First-principles data

monoclinic HfO2 (P2_1/c), Lu on the Hf site adjacent to Sn on the Hf site, charge +1, spin 1, about C1 symmetry, nucleus: O with 3 Hf at 2.14 to 2.21 Å and 1 O at 2.26 Å, 4.52 Å from the atom with the most spin by r2SCAN on HSE06 geometries (remark: in a test radical the isotropic part was over 25% off the all-electron value) -> isotropic part of the ¹⁷O hyperfine tensor -40.7 MHz, anisotropic ¹⁷O hyperfine coupling constant b (A∥ = a + 2b) -42.9 MHz
monoclinic ZrO2 (P21/c), Ge on Zr's site next to Ge on Zr's site, charge -1, spin 1/2, about C1 symmetry, nucleus: O with 3 Zr at 2.13 to 2.18 Å, 2.54 Å from the atom with the most spin by PBEsol on HSE06 geometries (remark: this charge is never the stable one) -> isotropic part of the ¹⁷O hyperfine tensor -61.2 MHz, anisotropic ¹⁷O hyperfine coupling constant b (A∥ = a + 2b) -12.7 MHz, nuclear quadrupole coupling constant of ¹⁷O -0.84 MHz, atomic spin population (Voronoi partitioning) 0.096 electrons
beta-Ga2O3 (C2/m), Be on Ga's site next to Sn on Ga's site, charge +1, spin 1/2, on the Ga site with 4 O at a mean 1.84 Å and the Ga site with 6 O at a mean 2.00 Å, about Cs symmetry, nucleus: O with 1 Be at 1.95 Å and 2 Ga at 2.10 Å, with the most spin by DD-PBE0 on HSE06 geometries -> isotropic part of the ¹⁷O hyperfine tensor -52.6 MHz, anisotropic ¹⁷O hyperfine coupling constant b (A∥ = a + 2b) -134 MHz, nuclear quadrupole coupling constant of ¹⁷O -14.4 MHz, atomic spin population (Voronoi partitioning) 0.923 electrons
rutile GeO2, Mn on the Ge site, charge -1, spin 2, about D2h symmetry, nucleus: O with 3 Ge at 1.86 to 1.93 Å, 3.45 Å from the atom with the most spin, mean of 4 alike by r2SCAN on HSE06 geometries (remark: in a test radical the isotropic part was over 25% off the all-electron value) -> isotropic part of the ¹⁷O hyperfine tensor -0.78 MHz, anisotropic ¹⁷O hyperfine coupling constant b (A∥ = a + 2b) -0.25 MHz
ordered Hf0.5Zr0.5O2 (Pc), Sc on the Hf site adjacent to Y on the Hf site, polar orthorhombic phase, Hf and Zr in alternate (001) planes, charge -1, spin 1/2, about C1 symmetry, nucleus: O with 2 Hf at 2.05 to 2.13 Å and 1 Zr at 2.17 Å, 4.96 Å from the atom with the most spin by PBEsol on HSE06 geometries (remark: this charge is never the stable one) -> isotropic part of the ¹⁷O hyperfine tensor -3.45 MHz, anisotropic ¹⁷O hyperfine coupling constant b (A∥ = a + 2b) -8.03 MHz, nuclear quadrupole coupling constant of ¹⁷O 0.77 MHz, atomic spin population (Voronoi partitioning) 0.051 electrons
h-BN (P63/mmc), O on N's site next to a vacancy of B, at the measured lattice, charge -1, spin 1/2, about C2v symmetry, nucleus: O with 2 B at 1.36 to 1.37 Å, part of the defect, 2.71 Å from the atom with the most spin by DD-PBE0 on HSE06 geometries -> isotropic part of the ¹⁷O hyperfine tensor 6.95 MHz, anisotropic ¹⁷O hyperfine coupling constant b (A∥ = a + 2b) 0.26 MHz, nuclear quadrupole coupling constant of ¹⁷O 5.91 MHz, atomic spin population (Voronoi partitioning) 0.000 electrons
rock salt MgO, Ga on the Mg site adjacent to a vacant Mg site, charge +2, spin 3/2, about C2v symmetry, nucleus: O with 5 Mg at 2.13 to 2.23 Å, with the most spin, mean of 2 alike by r2SCAN on HSE06 geometries (remark: in a test radical the isotropic part was over 25% off the all-electron value) -> isotropic part of the ¹⁷O hyperfine tensor -26.2 MHz, anisotropic ¹⁷O hyperfine coupling constant b (A∥ = a + 2b) -30.8 MHz
alpha-Al2O3 (R-3c), Ta on Al's site, charge -1, spin 3/2, about C3 symmetry, nucleus: O with 3 Al at 1.79 to 1.92 Å and 1 Ta at 2.11 Å, 2.11 Å from the atom with the most spin, mean of 3 alike by HSE06 -> isotropic part of the ¹⁷O hyperfine tensor 0.63 MHz, anisotropic ¹⁷O hyperfine coupling constant b (A∥ = a + 2b) 2.05 MHz, nuclear quadrupole coupling constant of ¹⁷O 2.18 MHz, asymmetry parameter η 0.63, atomic spin population (Voronoi partitioning) 0.135 electrons, p-orbital spin population in the atom's PAW sphere 0.024 electrons
anatase TiO2 (I41/amd), N on O's site next to N on O's site, charge +1, spin 1/2, about Cs symmetry, nucleus: O with 3 Ti at 1.93 to 1.95 Å, 3.08 Å from the atom with the most spin, mean of 2 alike by DD-PBE0 on HSE06 geometries (remark: this charge is never the stable one) -> isotropic part of the ¹⁷O hyperfine tensor -1.61 MHz, anisotropic ¹⁷O hyperfine coupling constant b (A∥ = a + 2b) -0.97 MHz, nuclear quadrupole coupling constant of ¹⁷O -1.00 MHz, atomic spin population (Voronoi partitioning) 0.007 electrons
InGaZnO4 (P2/m), W on the In site adjacent to a vacant In site, Ga and Zn ordered in rows, charge -1, spin 1/2, on the In site with 6 O at a mean 2.19 Å and the In site with 6 O at a mean 2.19 Å, about C1 symmetry, nucleus: O with 1 W at 1.92 Å, 1 Ga at 1.96 Å and 1 In at 2.23 Å, 1.92 Å from the atom with the most spin by HSE06 (remark: sensitive to the k-mesh) -> isotropic part of the ¹⁷O hyperfine tensor 2.19 MHz, anisotropic ¹⁷O hyperfine coupling constant b (A∥ = a + 2b) -6.82 MHz, nuclear quadrupole coupling constant of ¹⁷O 2.88 MHz, asymmetry parameter η 0.75, atomic spin population (Voronoi partitioning) 0.051 electrons, p-orbital spin population in the atom's PAW sphere 0.011 electrons
ZrSiO4 (I4_1/amd), P on the Si site adjacent to P on the Si site, charge +1, spin 1/2, about Cs symmetry, nucleus: O with 1 Si at 1.61 Å and 2 Zr at 2.18 to 2.21 Å, 2.18 Å from the atom with the most spin by HSE06 (remark: this charge is never the stable one) -> isotropic part of the ¹⁷O hyperfine tensor 6.44 MHz, anisotropic ¹⁷O hyperfine coupling constant b (A∥ = a + 2b) -2.04 MHz, atomic spin population (Voronoi partitioning) 0.041 electrons, Ns↑ − Ns↓ in the atom's PAW sphere -0.001 electrons, p-orbital spin population in the atom's PAW sphere 0.002 electrons
tetragonal SrTiO3 (I4/mcm), Ru on the Ti site, charge +1, spin 3/2, about C1 symmetry, nucleus: O with 1 Ru at 1.94 Å, 1 Ti at 2.01 Å and 2 Sr at 2.67 to 2.74 Å, 1.94 Å from the atom with the most spin by PBEsol on HSE06 geometries (remark: some of the distortion may be the host's own) -> isotropic part of the ¹⁷O hyperfine tensor -0.56 MHz, anisotropic ¹⁷O hyperfine coupling constant b (A∥ = a + 2b) 3.55 MHz, nuclear quadrupole coupling constant of ¹⁷O -3.47 MHz, atomic spin population (Voronoi partitioning) 0.141 electrons